Y2Pt2Al in C2/c, No. 15 / r²SCAN / hyperbolic bandwidth 0.00 eV / ⟨ε2^inter⟩ (800–2500 nm) 39
CaPdZn11 in C2/m, No. 12 / r²SCAN / hyperbolic bandwidth 0.00 eV / ⟨ε2^inter⟩ (800–2500 nm) 59